compound & space group & case & functional & remark & result \\
\hline
monoclinic HfO2 & P21/c & Nb on Hf's site next to interstitial F, charge +1, spin 1/2, about C1 symmetry, nucleus: O with 3 Hf at 2.06 to 2.15 Å and 1 O at 2.23 Å, 2.23 Å from the atom with the most spin & r²SCAN on HSE06 geometries & - & oxygen-17 quadrupole coupling constant (QCC) -2.80 MHz; atomic spin population (Voronoi partitioning) 0.205 electrons \\
gallium zinc oxide (amorphous, 1 Ga per 2 Zn) & - & Zn atom (bonded to 4 O at 1.91 to 2.03 Å), defect-free, quenched sample 6 & r²SCAN with semicore states & such values missed their lab check; a learned potential made the glass; the sign means little, as η is near 1 & QCC C_Q for Zn-67 -17.0 MHz \\
cristobalite-like GeSe$_2$ & I-42d & interstitial Au atom & DD-RSH-CAM & a lower state may be missing; spin-orbit coupling matters here, and is left out; less sure for a partly filled d or f shell; this method missed its lab check & (+1/0) level relative to the valence band maximum 2.34 eV; (+1/0) level's depth below the conduction band minimum 0.51 eV \\
amorphous In-Ga oxide (In:Ga = 1:1) & - & O atom (bonded to 3 In and 1 Ga; to 2 In and 1 Ga without the defect; 3.78 Å from the defect) at interstitial H (charge -1; as a hydroxyl; nearest metals Ga at 2.4 Å, In at 2.5 Å, In at 2.6 Å, Ga at 2.6 Å and Ga at 2.8 Å) & r2SCAN meta-GGA & such values missed their lab check; a learned potential made the glass; it may ionize in a larger cell; metals trap two of the electrons, and in HSE06 such forms are almost never as stable as charge +1; includes a lasting rearrangement of the glass & NQCC C_Q for ¹⁷O -3.40 MHz; η$_Q$ 0.71 \\
cyclic CCCHCH(O)CH adsorbed on the Ir(100) surface & - & - & rev-vdW-DF2 & - & net atoms-in-molecules (AIM) charge of the adsorbate -0.92 e; adsorption-induced work function change at a coverage of one adsorbate per 1.19 nm² -0.60 eV; highest harmonic vibrational frequency of the adsorbate 3079 1/cm \\
reaction Ti(N(CH3)2)2Cl* → Ti(N(CH3)2)2* + Cl* on Si/Ti-terminated C54-TiSi2(131) (axes a < b < c) & - & - & RPBE//rev-vdW-DF2 & the barrier may be too low, as DFT didn't follow the whole path & E$_{TS}$ − E$_{IS}$, with the adsorbed reactant as initial state 0.75 eV \\
alpha-Al2O3 & R-3c & La on Al's site next to a vacancy of O, charge +1, spin 1/2, about C1 symmetry, nucleus: Al with 5 O at 1.74 to 1.98 Å, 3.86 Å from the atom with the most spin & r²SCAN on HSE06 geometries & the isotropic part lacks core polarization & ²⁷Al Fermi contact coupling A$_{iso}$ 24.1 MHz; b(²⁷Al) = (A$_∥$ − A$_{iso}$)/2 3.77 MHz \\
Al/Cu-terminated θ-CuAl$_2$(101) slab with adsorbed Al(CH$_3$) & - & 1.41 nm² cell & optB88-vdW//rev-vdW-DF2 & not checked against measurements & average formation energy per adsorbate with respect to solid Al, CH$_4$ gas and H$_2$ gas, 10.7 adsorbates/nm² 0.39 eV \\
Ti$_3$SiC$_2$ & P6$_3$/mmc & Rh replacing Ti, the lowest of the inequivalent sites & optB86b-vdW on r²SCAN geometries & not checked against measurements & solution energy of Rh relative to bulk Rh and bulk Ti 2.13 eV \\
α-cristobalite SiO2(101) with 4.9 single silanols per nm² & - & etch step (*NH)2(*O)SiF + HF(g) + HF(g) → (*NH)2SiF2 + *OH + HF(g) (HF breaking the Si-O back bond, with a second HF as the proton's relay; NH in place of two of the site's O neighbours), 1.63 nm² cell & RPBE//r²SCAN+rVV10 & not checked against measurements; a better way to the gas may need less & energy required to desorb the volatile reaction product 0.21 eV \\
10-cation-layer free-standing (110) slab of NaCl-type ZnO (Fm-3m) & - & 2×2 cell, with 3 HF taken up on each face per 51 Å² cell & r²SCAN+rVV10 & not checked against measurements & surface stress along the 6.02 Å cell edge (tensile positive) -1.52 N/m; surface stress perpendicular to the 6.02 Å cell edge (tensile positive) -0.27 N/m; magnitude of the surface stress f$_{xy}$ (x along the 6.02 Å cell edge) 0.00 N/m \\
amorphous In-Ga-Zn-O (In:Ga:Zn = 3:2:1) & - & O atom (bonded to 2 In and 1 Ga; 2.78 Å from the defect) at an O vacancy holding one H (charge +1; as H on metal; the missing O was bonded to 1 In and 2 Ga; nearest metals Ga at 1.7 Å, Ga at 2.1 Å, In at 2.5 Å, Ga at 3.0 Å and Zn at 3.6 Å) & HSE06 on r²SCAN geometries & such values missed their lab check; a learned potential made the glass & NQCC C_Q for ¹⁷O 5.81 MHz \\
hexagonal GaN & - & Ga-site vacancy next to Mn replacing Ga, charge -3, spin 2, about Cs symmetry, nucleus: Ga with 4 N at 1.87 to 1.97 Å, 3.14 Å from the atom with the most spin, mean of 2 alike & PBEsol on HSE06 geometries & may be spin-contaminated & ⁶⁹Ga quadrupolar coupling constant C$_Q$ -20.7 MHz; atomic spin population (Voronoi partitioning) 0.021 electrons \\
am-InGaZnO$_4$ with a surface OH concentration of 6.9 per nm² & - & O atom (in a molecule with no bond to the surface; bonded to C; one of 6 alike) of intact adsorbed Mo(CO)6, coverage 0.86 per nm² & HSE06 ΔSCF on r²SCAN+rVV10 geometries & not checked against measurements; one small patch, and a learned potential made the glass; the surface is metastable, as it has a lower form & shift in O 1s binding energy from O bonded to C in gaseous hexacarbonylmolybdenum -1.05 eV \\
atomic B on B-precovered Mo(110) (24.0 B/nm²) & - & 1.75 nm² cell & rev-vdW-DF2 & the search may have missed a lower arrangement of the layer & minimum B-B bond length between adsorbate and surface 1.63 Å; shortest B–Mo bond length between adsorbate and surface 2.56 Å \\
indium zinc oxide (amorphous, 1 In per 3 Zn) & - & O atom (bonded to 2 In and 2 Zn; 2.93 Å from the defect) at an O vacancy holding two H (charge 0; as two H on metals; the missing O was bonded to 1 In and 3 Zn; nearest metals In at 2.0 Å, Zn at 2.1 Å, Zn at 2.1 Å, Zn at 2.3 Å and In at 3.3 Å) & HSE06 on r²SCAN geometries & such values missed their lab check; a learned potential made the glass & NQCC C_Q for ¹⁷O -3.01 MHz \\
(2×1)-reconstructed Ge(100) surface with each dimer capped by one SH and one H and all SH on the same side of the row & - & band of the antisymmetric deformation of CH3 bonded to N (12 modes per cell) at the reacting site after the step S-H* + Hf(NMe2)4 → S-Hf(NMe2)3* + HNMe2, 1.3 nm² cell & rev-vdW-DF2 & not checked against measurements; the product may have lower forms & IR intensity per cell from the dynamic dipole normal to the surface 18 km/mol \\
β-Si$_3$N$_4$ & - & N-site vacancy next to Ti replacing Si, on the N site with 3 Si neighbours at a mean 1.73 Å, net spin 1 μB at charge 0 and 0 μB at charge -1 & HSE06 hybrid DFT & such barriers missed their lab check, and real ones can be far lower & classical barrier for electron capture at charge state 0 (configuration-coordinate diagram) 1.15 eV; Marcus barrier for electron capture in charge state 0 1.24 eV; hole capture barrier E$_b$ (classical, CCD, initial charge state q = -1) 1.49 eV; Marcus barrier for hole capture in charge state -1 1.10 eV \\
SiH$_3$SiH$_2$–H bond-breaking step Si$_2$H$_6$* → SiH$_3$SiH$_2$* + H* on Si-terminated TaSi$_2$(10-12) with 7.9 CH$_3$ nm⁻² preadsorbed & - & 1.53 nm² cell & optB88-vdW//rev-vdW-DF2 & the same calculation in rev-vdW-DF2 missed its lab check on clean surfaces' barriers; the surface itself rearranges; the layer rearranges into a higher form than its reference, and a lower one may exist; an adsorbed state may be short-lived; the layer has a lower arrangement that the search missed; the barrier may be too low, as DFT didn't follow the whole path & transition-state energy relative to the separately adsorbed products 1.47 eV \\
amorphous In-Ga-Zn-O (In:Ga:Zn = 3:1:1) & - & In atom (bonded to 5 O; 3.26 Å from the defect) at an O vacancy with one H 2.7 Å away (charge -1; as H on metal; the missing O was bonded to 2 In and 1 Ga; the metals nearest to the vacant site are In at 1.5 Å, Ga at 1.7 Å, In at 2.9 Å, Zn at 3.2 Å and In at 3.3 Å) & LAK on r²SCAN geometries & such values missed their lab check, which had only other elements; a learned potential made the glass; metals trap two of the electrons, and in HSE06 such forms are almost never as stable as charge +1; includes a lasting rearrangement of the glass & C_Q(¹¹⁵In) -211 MHz \\
a Ga dangling bond (backed by three N) near the interface of HfO2 on GaN(0001) & - & 0.7 Å into the GaN from interface 1, the Ga face, (0001), of GaN against HfO2, total charge 0, reaction: Ga-H + H′2 → Ga-H′ + HH′ & r²SCAN + transition-state theory with a kT/h prefactor & one path at one site in one model; not checked against measurements & log10 of the ZPE-corrected forward rate constant in s⁻¹ at 125 °C -5.6; log10 of the ZPE-corrected forward rate constant in s⁻¹ at 400 °C 2.2; decadic logarithm of the ZPVE-corrected rate constant of the reverse reaction in s⁻¹ at 125 °C -5.6; decadic logarithm of the ZPVE-corrected rate constant of the reverse reaction in s⁻¹ at 400 °C 2.2 \\
bare Ta(110) & - & ordered monolayer of the phosphonic acid C11H23O3P (R-PO(OH)2 → RPO3H* + ½ H2, R = undec-10-enyl), 3.72 molecules per nm², 2 per cell & optB88-vdW on rev-vdW-DF2 geometries & this kind of calculation missed its lab check; such changes were mostly too negative; noisy by about 0.05 eV & work function change upon coating -2.10 eV \\
reaction AlH3(N(CH3)3)* → AlH3* + N(CH3)3* on Al-terminated Al3Ta(110) precovered with 7.2 Br per nm² & - & 1.4 nm² cell & optB88-vdW//rev-vdW-DF2 & the same calculation in rev-vdW-DF2 missed its lab check on clean surfaces' barriers; the layer has a lower arrangement that the search missed; the surface itself rearranges; may include a further rebuilding of the surface; the saddle is mainly another motion than the bond's breaking & transition-state energy relative to the gas-phase reactant -0.41 eV \\
nickel-containing Σ = 3 (111)[1-10] symmetrical tilt (coherent twin) boundary in face-centred cubic Cu & - & substituting for Cu, 6.02 solute atoms per nm² & LAK + Landauer transport & the same calculation in r2SCAN missed its lab check on pure metals' clean boundaries; the solute hardly binds there; the solute's site lies off the boundary plane; may not be converged & excess specific resistance relative to the clean boundary 0.142 fΩ m²; RA product 0.167 fΩ m²; average electron reflection coefficient 15.7 %; conductance per area from the Landauer formula 0.9399 ×10¹⁵ S/m² \\